Simulation summary

At the GAM level, MgPbP2 (I-42d) (+2.4% uniaxial strain along [001]) shows a calculated electronic band gap of 0.6 eV.